Task: estimate the r2SCAN+rVV10 result for the etch step *Ga + *OH + HF(g) + NH3(g) → *Ga-F + H2O(g) + NH3(g) (HF turning OH into H2O, with NH3 as the proton's relay) on (10-10) surface of GaN with one OH bonded to each outermost gallium atom and one H to each outermost nitrogen atom (periodic slab with a lateral area of 0.99 nm²) (remark: not checked against measurements; a higher saddle may lie on the way; the saddle covers only a later part of the step).
Answer: kinetic barrier from the starting point of the reaction pathway 0.26 eV, energy of the transition state with respect to the infinitely separated reactants -1.30 eV and overall barrier height (greatest energy of any state above any preceding one, desorption steps included) 1.31 eV

Task: estimate the DFT-r2SCAN result for hafnium interstitial migration in cubic yttrium oxide (path: the lowest for long-range travel, charge +2) (remark: not checked against measurements).
Answer: ΔP_min, lowest principal value of the transition-state elastic dipole tensor less the orientational average of the ground-state one (P > 0 for expansion) -6.7 eV, second-largest eigenvalue of the migration dipole tensor P_sad − ⟨Pgs⟩, ground state averaged over its orientations, positive sign for dilation 4.2 eV and largest principal value of the saddle-point elastic dipole tensor relative to the orientationally averaged ground-state dipole tensor (positive for lattice expansion) 16.4 eV

Q: What does ωB97M-V/C-PCM//B3LYP-D4 give for Si–O bond cleavage by aqueous H₂F₃⁻ in the low-k organosilicate cluster model Si(CH₃)₂(OH)-OSi(OH)₃ (3 added explicit waters, c(etchant) = 1 mol/L, along the associative path) (remark: this method missed its lab check; the change with temperature is unreliable)?
A: The log10(k_Eyring/s⁻¹) per bond at 80 °C with 1 mol/L etchant is 1.1.

Task: estimate the transition-state theory with Eckart tunneling on ωB97M-V//ωB97X-D3(BJ) result for the gas-phase abstraction Ni(EtCp)2 + F → Ni(cyclo[C(CHCH3)CHCHCHCH])(EtCp) + HF (remark: not checked against measurements; in ωB97M-V at 300 °C it's limited by collisions, so only an upper bound; overstated, as the saddle lies below the reactants).
Answer: log10 of the fraction of collisions leading to reaction at 100 °C (high-pressure limit) 0.0, log10 of the fraction of collisions leading to reaction at 200 °C (high-pressure limit) 0.0, log10 of the fraction of collisions leading to reaction at 300 °C (high-pressure limit) 0.0 and log10 of the fraction of collisions leading to reaction at 400 °C (high-pressure limit) 0.0